We ran DFT-PBEsol on a (112̄0)-oriented surface of francium niobium fluoride (FrNbF₆) (R3̄, rhombohedral) (d_slab = 12.2 Å) and found that its E_vac − E_VBM is 9.38 eV. When a substitutional Zn impurity at the Al site (site 2 of 2) in In₃Al₂As₂Sb₃ (Cm, monoclinic) (site fraction 1/6) is calculated with DFT (LDA) (remark: doubtful: it includes the strain energy of another functional's geometry), the ΔE_sub is 0.43 eV. We ran PET-OMAD-S+D3(BJ) (machine-learned potential) on neutral Hg on the Zn site (site 4 of 5) in Hg₃Zn₅S₄Se₄ (Pm, monoclinic) (32 atoms per supercell, pure elements as reference) and found that its E_form is 1.11 eV. When As substituting for Sb in In4N2PSb (Amm2) (1 in 4) is calculated with BLYP, the DOS near E_F (about ±0.4 eV) is 0.167 states/eV per atom. We ran BEEF-vdW on a substitutional Mg impurity at the Zn site in Ir₃ZnGa₂ intermetallic (P4/mmm, tetragonal) (site fraction 1/4) and found that its DOS near E_F (about ±0.4 eV) is 0.207 states/eV per atom. When neutral Ir on the In site in Ir₇In intermetallic (Fm3̄m, cubic) (in the indium-rich limit, using a cell of 32 atoms) is calculated with SG4 (remark: doubtful), the E_form is -0.28 eV. We ran DFT-PBEsol on a substitutional Ag impurity at the Rh site in ScRh₂Ni intermetallic (P4/mmm, tetragonal) (site fraction 1/16) and found that its ΔE_sub is 0.62 eV. We ran DFT-r2SCAN on a substitutional Pd impurity at the Cu site (next to 5 In and 9 Ni) in Ni₅Cu₃In₄ intermetallic (P3m1, trigonal) (site fraction 1/9) and found that its ΔE_sub is -0.63 eV. When a (111)-oriented surface of Sc₃Sn intermetallic (Pm3̄m, cubic) (d_slab = 7.7 Å) is calculated with PET-OMAD-S (machine-learned potential), the surface formation energy is 1.19 J m⁻². We ran SCAN on YFe₄P₁₁Se (Cm, monoclinic) and found that its theoretical occupied-unoccupied gap is 0.183 eV. When hafnium zirconium titanium nitride (Hf₃ZrTi₂N₄) (Cm, monoclinic) is calculated with DFT-r2SCAN, the mean bond length at the Zr site for 4-fold coordination is 2.277 Å and the mean bond length at the Hf site for 4-fold coordination is 2.257 Å. We ran DFT-HSE06 on Ga₂Al₄N₃P₃ (Cm, monoclinic) and found that its theoretical widest gap in the density of states around E_F is 1.068 eV and its theoretical occupied-unoccupied gap is 1.068 eV. When the (001) surface of Mo3Pt2N (P4132) (6.8 Å film) is calculated with r²SCAN+SOC (remark: doubtful: it includes the strain energy of another functional's geometry), the surface formation energy is 2.83 J m⁻². We ran TM on the (110) surface of LaPtAs (I41md) (4.5 Å film) (remark: doubtful: it includes the strain energy of another functional's geometry) and found that its surface formation energy is 1.20 J m⁻². When a substitutional Zn impurity at the Pt site in rhodium platinum silicide (RhPtSi) (F4̄3m, cubic) (site fraction 1/8) is calculated with DFT-r2SCAN, the ΔE_sub is 1.03 eV. We ran HSEsol on a substitutional K impurity at the Ba site (site 2 of 2) in barium titanium ruthenium oxide (Ba₄TiRu₃O₁₂) (R3̄m, rhombohedral) (site fraction 1/8) and found that its total magnetic moment per cell is 9 μ_B and its largest local spin magnetic moment μ_spin is 1.549 μ_B. We ran DFT-PBEsol on a substitutional Ga impurity at the Al site in inverse Heusler Fe₂CoAl (site fraction 1/8) and found that its DOS near E_F (about ±0.4 eV) is 0.831 states/eV per atom, its total magnetic moment per cell is 38.99 μ_B and its largest local spin magnetic moment μ_spin is 2.529 μ_B. We ran SOGGA on a (010)-oriented surface of FePd₅ intermetallic (Cmmm, orthorhombic) (d_slab = 22.9 Å) (remark: doubtful: it includes the strain energy of another functional's geometry) and found that its surface formation energy is 1.93 J m⁻². When Pd substituting for Ni (site 3 of 3) in Pt6Ni5P (Immm) (20% Pd) is calculated with DFT-r2SCAN, the a is 3.986 Å, the unit-cell parameter b is 7.104 Å, the cell length c is 11.49 Å, the ⟨d_NN⟩ (dopant site, 12-fold coordination) is 2.740 Å and the volume change per atom is 2.762 %. When a substitutional Cl impurity at the F site (site 3 of 3) in strontium gallium fluoride (SrGaF₅) (C2/c, monoclinic) (site fraction 1/20) is calculated with DFT-r2SCAN, the mean dopant–nearest-neighbour distance is 2.277 Å and the volume change per atom is -4.183 %. We ran DFT-HSE06 on a neutral Se-site vacancy in Al₂SSe₂ (Imm2, orthorhombic) (45-atom supercell) and found that its average displacement of first-nearest-neighbor atoms away from the defect site is -0.331 Å and its displacement d_max of the most displaced host atom is 0.532 Å. We ran DFT-HSE06 on a neutral Ge-site vacancy (site 8 of 9) in Sn₃Ge₉Si₂ (P1, triclinic) (28 atoms per supercell, pure elements as reference) (remark: doubtful: it includes the strain energy of another functional's geometry) and found that its E_form is 2.19 eV. We ran DFT-r2SCAN on a substitutional Hf impurity at the Gd site in gadolinium tin sulfide (Gd₂SnS₅) (Pbam, orthorhombic) (site fraction 1/8) (remark: doubtful) and found that its total magnetic moment per cell is 49.09 μ_B and its largest local spin magnetic moment μ_spin is 7.021 μ_B. When a (112̄0)-oriented surface of potassium scandium selenide (KScSe₂) (R3̄m, rhombohedral) (d_slab = 3.9 Å) is calculated with DFT-PBEsol, the surface formation energy is 0.38 J m⁻². When a (112̄0)-oriented surface of SnGe₄SSe₄ (R3m, rhombohedral) (d_slab = 5.9 Å) is calculated with DFT-r2SCAN, the conduction band minimum below the vacuum level is 4.26 eV. When a neutral Pd-on-In antisite in SrPd4In (F-43m) (24-atom cell) is calculated with DFT-r2SCAN, the DOS near E_F (about ±0.4 eV) is 0.521 states/eV per atom. When a substitutional As impurity at the Sn site (10-fold site) in In₃Au₃PdSn₂ intermetallic (P3m1, trigonal) (site fraction 1/8) is calculated with DFT-HSE06, the ΔE_sub is 0.62 eV. We ran DFT-PBEsol on rubidium bismuth bromide (RbBi₂Br₇) (P1̄, triclinic) and found that its average volume per atom is 35.7 Å^3/atom. When Cr substituting for Ga in β-GaSe (P63/mmc) (1 in 16) is calculated with r²SCAN+D3(BJ), the a is 3.768 Å, the cell length c is 15.98 Å, the ⟨d_NN⟩ (dopant site, 4-fold coordination) is 2.447 Å and the volume change per atom is -0.167 %. When a (110)-oriented surface of Ta₄WMo intermetallic (P4/mmm, tetragonal) (d_slab = 9.1 Å) is calculated with DFT-r2SCAN, the DOS near E_F (about ±0.2 eV) is 0.834 states/eV per atom. When Lu substituting for La (next to 4 Ag and 8 Si) in La2AgSi3 (Fmmm) (1 in 8) is calculated with DFT-r2SCAN, the DOS near E_F (about ±0.4 eV) is 0.365 states/eV per atom. We ran DFT (LDA) on a (110)-oriented surface of MoCo₂Al intermetallic (P4/mmm, tetragonal) (d_slab = 9.5 Å) and found that its WF is 4.86 eV.